DFT results

formula; space group; functional; result
BaDyCuTe3; Cmcm; r²SCAN+rVV10; "√⟨u²⟩ per Cartesian component for Ba at 0 K 0.043 Å; √⟨u²⟩ per Cartesian component for Dy at 0 K 0.037 Å; √⟨u²⟩ per Cartesian component for Cu at 0 K 0.056 Å; √⟨u²⟩ per Cartesian component for Te at 0 K 0.039 Å"
orthorhombic ZnGeN2; Pna21; r2SCAN meta-GGA; "√⟨u²⟩ per Cartesian component for Zn at 0 K 0.040 Å; √⟨u²⟩ per Cartesian component for Ge at 0 K 0.033 Å; √⟨u²⟩ per Cartesian component for N at 0 K 0.049 Å"
Ac3O4I; P4/mmm; r2SCAN meta-GGA; "√⟨u²⟩ per Cartesian component for Ac at 0 K 0.029 Å; √⟨u²⟩ per Cartesian component for O at 0 K 0.059 Å; √⟨u²⟩ per Cartesian component for I at 0 K 0.050 Å"
Ag2BeSnSe4; I-4; r²SCAN+rVV10; "√⟨u²⟩ per Cartesian component for Ag at 0 K 0.055 Å; √⟨u²⟩ per Cartesian component for Be at 0 K 0.072 Å; √⟨u²⟩ per Cartesian component for Sn at 0 K 0.040 Å; √⟨u²⟩ per Cartesian component for Se at 0 K 0.046 Å"
epsilon-Mn4N; -; r2SCAN meta-GGA; "√⟨u²⟩ per Cartesian component for Mn at 0 K 0.043 Å; √⟨u²⟩ per Cartesian component for N at 0 K 0.050 Å"
FePdPt2O6; Cmmm; r²SCAN+U; "√⟨u²⟩ per Cartesian component for Fe at 0 K 0.044 Å; √⟨u²⟩ per Cartesian component for Pd at 0 K 0.030 Å; √⟨u²⟩ per Cartesian component for Pt at 0 K 0.024 Å; √⟨u²⟩ per Cartesian component for O at 0 K 0.049 Å"
α-CuInSe2; -; r2SCAN meta-GGA; "√⟨u²⟩ per Cartesian component for Cu at 0 K 0.055 Å; √⟨u²⟩ per Cartesian component for In at 0 K 0.042 Å; √⟨u²⟩ per Cartesian component for Se at 0 K 0.043 Å"
ScFeC2; P4/nmm; r2SCAN meta-GGA; "√⟨u²⟩ per Cartesian component for Sc at 0 K 0.041 Å; √⟨u²⟩ per Cartesian component for Fe at 0 K 0.038 Å; √⟨u²⟩ per Cartesian component for C at 0 K 0.057 Å"
AgPtTeO6; C2/c; r2SCAN meta-GGA; "√⟨u²⟩ per Cartesian component for Ag at 0 K 0.038 Å; √⟨u²⟩ per Cartesian component for Pt at 0 K 0.027 Å; √⟨u²⟩ per Cartesian component for Te at 0 K 0.029 Å; √⟨u²⟩ per Cartesian component for O at 0 K 0.055 Å"
Ag2InAlO4; P-3m1; r2SCAN meta-GGA; "√⟨u²⟩ per Cartesian component for Ag at 0 K 0.041 Å; √⟨u²⟩ per Cartesian component for In at 0 K 0.033 Å; √⟨u²⟩ per Cartesian component for Al at 0 K 0.047 Å; √⟨u²⟩ per Cartesian component for O at 0 K 0.053 Å"
Ba2Mn2As2O; C2/m; r2SCAN meta-GGA; "√⟨u²⟩ per Cartesian component for Ba at 0 K 0.040 Å; √⟨u²⟩ per Cartesian component for Mn at 0 K 0.045 Å; √⟨u²⟩ per Cartesian component for As at 0 K 0.043 Å; √⟨u²⟩ per Cartesian component for O at 0 K 0.067 Å"
spinel ZnFe2O4; Fd-3m; r²SCAN+U; "√⟨u²⟩ per Cartesian component for Zn at 0 K 0.040 Å; √⟨u²⟩ per Cartesian component for Fe at 0 K 0.039 Å; √⟨u²⟩ per Cartesian component for O at 0 K 0.052 Å"
MgAl2VO6; P1; r²SCAN+U; "√⟨u²⟩ per Cartesian component for Mg at 0 K 0.048 Å; √⟨u²⟩ per Cartesian component for Al at 0 K 0.043 Å; √⟨u²⟩ per Cartesian component for V at 0 K 0.036 Å; √⟨u²⟩ per Cartesian component for O at 0 K 0.050 Å"
EuAl2Cl8; P2/c; r²SCAN+rVV10; "√⟨u²⟩ per Cartesian component for Eu at 0 K 0.045 Å; √⟨u²⟩ per Cartesian component for Al at 0 K 0.057 Å; √⟨u²⟩ per Cartesian component for Cl at 0 K 0.066 Å"
Pb2Hg4O(NO3)6; Fd-3m; r2SCAN meta-GGA; "√⟨u²⟩ per Cartesian component for Pb at 0 K 0.043 Å; √⟨u²⟩ per Cartesian component for Hg at 0 K 0.044 Å; √⟨u²⟩ per Cartesian component for N at 0 K 0.063 Å; √⟨u²⟩ per Cartesian component for O at 0 K 0.078 Å"
KCu(CO3)F; Pmc21; r2SCAN meta-GGA; "√⟨u²⟩ per Cartesian component for K at 0 K 0.060 Å; √⟨u²⟩ per Cartesian component for Cu at 0 K 0.043 Å; √⟨u²⟩ per Cartesian component for C at 0 K 0.054 Å; √⟨u²⟩ per Cartesian component for O at 0 K 0.064 Å; √⟨u²⟩ per Cartesian component for F at 0 K 0.073 Å"